We ran r²SCAN on r²SCAN+rVV10 geometries on the reaction La-O + H2O → La-OH + H-O of one molecule with one La-O bond in amorphous LaAlO3 (at one 2.5 Å bond picked for a low transition state, with the attacked La bonded to 6 O, and the leaving O to 1 Al and 3 La at angles of 91°, 111° and 141° to the bond) (remark: barely checked against measurements; a learned potential made the glass; other bonds change too; probably about 0.2 eV too low, to judge by coupled cluster on molecules; the search is unsure in glasses with a metal; next to no barrier is left with zero-point energy; the attacked bond doesn't fully break) and found that its ΔE‡ relative to the molecule's lowest minimum beside the bond is 0.04 eV.
When rutile TiO2 ((001) film, in-plane lattice fixed 50% of the way from stress-free to that of IrO2, P42/mnm structure) is calculated with GGA-PBEsol (remark: not checked against measurements), the calculated band gap is 1.9 eV.
We ran r²SCAN on an O atom (bonded to 2 In and 1 Ga; to 3 In and 1 Ga without the defect; 3.45 Å from the defect) at interstitial H (charge -1; as a hydroxyl; nearest metals Zn at 2.4 Å, Ga at 2.4 Å, Ga at 2.8 Å, Ga at 3.4 Å and Ga at 3.6 Å) in amorphous InGaZnO4 generated with a cooling rate of 270 K/ps (remark: such values missed their lab check; a learned potential made the glass; metals trap two of the electrons, and in HSE06 such forms are almost never as stable as charge +1; includes a lasting rearrangement of the glass) and found that its NQCC C_Q for ¹⁷O is 4.50 MHz and its electric-field-gradient (EFG) asymmetry η is 0.21.
We ran GGA-PBEsol on antipolar orthorhombic (Pbca) HfO2 with Lu on 12.5% of the cation sites and Ta on 12.5% of the cation sites (stress-free, one quasi-random Hf24Lu4Ta4O64 cell) (remark: not checked against measurements) and found that its energy above the polar orthorhombic phase (Pca2_1) is -15.4 meV per formula unit.